Ag2TlPBr6 (R-3) by MACE-MPA-0 (machine-learned potential) → E_f -0.54 eV/atom
ordered In0.5Al0.5P (I-42d), +1.5% biaxial strain in the (001) plane by DFT (r2SCAN) → min. optical phonon freq. at Γ (imag. as negative) 87.48 cm-1
Ti2Mo2Ru (I4/mmm) by DFT (r2SCAN) → basal-plane resistivity due to electron-phonon scattering at 300 K 5.355 micro-ohm cm, e-ph resistivity at 300 K (I ∥ c) 18.80 micro-ohm cm, dimensionless electron–phonon coupling λel-ph 0.197, electron mean free path (EMFP) at 300 K 16.32 nm
AgAuBr2Cl2 (P-1) by SevenNet-0+D3(BJ) (machine-learned potential) → K0 11 GPa
SnGeSi (P3m1) by DFT (r2SCAN) (remark: without LO-TO splitting) → highest optical phonon frequency at Γ 402 cm-1
Cs2TeCl4I2 (I4/mmm), at 4.5 GPa by DFT (PBEsol) → volume 29.5 Å³/atom
Na3AgF3Br (Pm-3m) by hybrid DFT (HSE06) (remark: without LO-TO splitting) → highest optical phonon frequency at Γ 342 cm-1
CuInPd (P21/m) by MACE-MPA-0 (machine-learned potential) → K0 115 GPa
MgZn3Se4 (Pm) by hybrid DFT (HSE06) → K0 58 GPa
BaMgCu2P2 (P-3m1) by PET-MAD-S 1.6 (machine-learned potential) → K0 75 GPa
RuCoAl (Cmcm), +1.6% biaxial strain in the (001) plane by rMGGAC → density of states within about 0.2 eV of the Fermi energy 0.586 states/eV per atom, spin polarization around the Fermi energy -45.63 %, maximum spin magnetic moment on a single atom 2.183 μ_B
La2SnSe4 (C2/m) by DFT (PBEsol) → min. optical phonon freq. at Γ (imag. as negative) 37.71 cm-1